Calculated properties

Compound  Symmetry  Case  Functional  Remark  Result
BaIrRhO6  P312  at 8 GPa  LAK  doubtful: the average over energy may be far from the value at the Fermi level itself, and can even change the other way  electronic DOS in a window of about ±0.2 eV centered on the Fermi energy 0.363 states/eV per atom
Y2CoIr2Ni  C2/m  -  PBEsol  -  electronic DOS in a window of about ±0.2 eV centered on the Fermi energy 0.919 states/eV per atom
rhombohedral Ti₄C₃Pb  R-3m  -  r2SCAN  -  electronic DOS in a window of about ±0.2 eV centered on the Fermi energy 0.446 states/eV per atom
hexagonal WCoSb₂  P6₃/mmc  -  r2SCAN  doubtful  electronic DOS in a window of about ±0.2 eV centered on the Fermi energy 0.473 states/eV per atom
tetragonal SnInNiPd  P4mm  -  LDA  -  electronic DOS in a window of about ±0.2 eV centered on the Fermi energy 0.383 states/eV per atom; Fermi-surface average of vF 6.666 10⁵ m/s
gamma-molybdenum monocarbide  P-6m2  -  LDA  -  electronic DOS in a window of about ±0.2 eV centered on the Fermi energy 0.217 states/eV per atom; Fermi-surface average of vF 5.571 10⁵ m/s
LaAgPb  P63mc  -  PBEsol  -  electronic DOS in a window of about ±0.2 eV centered on the Fermi energy 0.194 states/eV per atom; shear modulus (VRH average) 36.59 GPa; Young's modulus (Voigt–Reuss–Hill average) 92.73 GPa; C11 124.0 GPa; C12 60.56 GPa; C13 39.15 GPa
orthorhombic RhCo  Pnma  same cell size and shape as CoNi  PBEsol  -  electronic DOS in a window of about ±0.2 eV centered on the Fermi energy 1.409 states/eV per atom; spin polarisation of the electronic states near the Fermi level 15.51 %; largest on-site spin moment 1.060 Bohr magnetons
hexagonal Pb₂V  P6₂22  -  r2SCAN  not the ground state  electronic DOS in a window of about ±0.2 eV centered on the Fermi energy 1.119 states/eV per atom; spin polarisation of the electronic states near the Fermi level 53.87 %; largest on-site spin moment 3.175 Bohr magnetons
tetragonal CoTi₂Si₂  P4/mbm  -  LDA  -  electronic DOS in a window of about ±0.2 eV centered on the Fermi energy 0.504 states/eV per atom
orthorhombic CoAl₄  Cmmm  -  PBEsol  doubtful  electronic DOS in a window of about ±0.2 eV centered on the Fermi energy 0.278 states/eV per atom
cubic NiRb₃H₆  Fm-3m  -  LDA (VWN)  -  electronic DOS in a window of about ±0.2 eV centered on the Fermi energy 0.306 states/eV per atom
cubic Ir₃Cr  Pm-3m  under +1.5% shear between [110] and [001]  r2SCAN  -  electronic DOS in a window of about ±0.2 eV centered on the Fermi energy 0.677 states/eV per atom; Fermi-surface average of vF 5.987 10⁵ m/s; spin polarisation of the electronic states near the Fermi level 40.33 %; largest on-site spin moment 2.460 Bohr magnetons; E_strained − E_unstrained 2.577 meV per atom; τ_shear 3.951 GPa
NiPd3  Cmmm  on the lattice of PtPd3  r2SCAN  -  electronic DOS in a window of about ±0.2 eV centered on the Fermi energy 0.880 states/eV per atom; Fermi-surface average of vF 3.548 10⁵ m/s; spin polarisation of the electronic states near the Fermi level -58.83 %; shear modulus (VRH average) 54.00 GPa; Young's modulus (Voigt–Reuss–Hill average) 142.3 GPa; largest on-site spin moment 1.228 Bohr magnetons
tetragonal Pd₅YTe  P4/mmm  -  HSE06  -  electronic DOS in a window of about ±0.2 eV centered on the Fermi energy 0.236 states/eV per atom
MoRh6Ga  P4/mmm  +1.2% uniaxial strain along [100]  r2SCAN  -  electronic DOS in a window of about ±0.2 eV centered on the Fermi energy 0.618 states/eV per atom; E_strained − E_unstrained 2.297 meV per atom; uniaxial stress (+ tensile, − compressive) 4.268 GPa
rhombohedral Ga₂InBSb₄  R3m  pressure: 4 GPa  mBEEF  -  electronic DOS in a window of about ±0.2 eV centered on the Fermi energy 0.061 states/eV per atom
tetragonal TlGaFe₆  P4/mmm  ε_biax = +0.75% in the (001) plane  r2SCAN  -  electronic DOS in a window of about ±0.2 eV centered on the Fermi energy 0.562 states/eV per atom; spin polarisation of the electronic states near the Fermi level -37.02 %; largest on-site spin moment 2.743 Bohr magnetons; orbital part of the moment on the most strongly magnetic element 0.063 Bohr magnetons; E_strained − E_unstrained 0.689 meV per atom; avg. in-plane stress (+ = tension) 0.774 GPa
tetragonal Pt₄ScEu₃  P4/mmm  -  PBEsol  -  electronic DOS in a window of about ±0.2 eV centered on the Fermi energy 2.853 states/eV per atom; spin polarisation of the electronic states near the Fermi level 88.13 %; shear modulus (VRH average) 33.04 GPa; Young's modulus (Voigt–Reuss–Hill average) 89.20 GPa; C11 134.7 GPa; C12 78.97 GPa
hexagonal ordered V₂In₀.₅Al₀.₅C  P-6m2  -  SCAN  -  electronic DOS in a window of about ±0.2 eV centered on the Fermi energy 0.607 states/eV per atom
tetragonal MoNb₄Ta₄  I4/mmm  -  MS-B86bl  -  electronic DOS in a window of about ±0.2 eV centered on the Fermi energy 1.204 states/eV per atom
monoclinic Sn₂Ni₃Cu₂  C2/m  -  TM  -  electronic DOS in a window of about ±0.2 eV centered on the Fermi energy 0.595 states/eV per atom
tetragonal LiNi₅P  P4/mmm  +3% uniaxial deformation along [110]  HSE06  doubtful: the cells may be in different spin or electronic states, so their differences needn't come from the stated change  electronic DOS in a window of about ±0.2 eV centered on the Fermi energy 0.309 states/eV per atom; spin polarisation of the electronic states near the Fermi level -19.89 %; largest on-site spin moment 0.922 Bohr magnetons; E_strained − E_unstrained -3.426 meV per atom; uniaxial stress (+ tensile, − compressive) 5.290 GPa
tetragonal Al₆ScCa  P4/mmm  -  MS2  -  electronic DOS in a window of about ±0.2 eV centered on the Fermi energy 0.335 states/eV per atom